{"formula": "TiPdBa2O6", "sg": "Fm-3m, #225", "xc": "hybrid DFT (HSE06)", "calculated VBM–CBM gap [eV]": 2.09}